Computed values

[DFT-PBEsol] ordered Sn1.5Ge0.5C (11-20) surface (P3m1, no. 156), 3.8 Å slab (remark: doubtful: it includes the strain energy of another functional's geometry): surface energy = 0.8 J/m2